DFT results

ScGeBO5 (space group C2/c) by r2SCAN → magnetic moment 0.00 μ_B/atom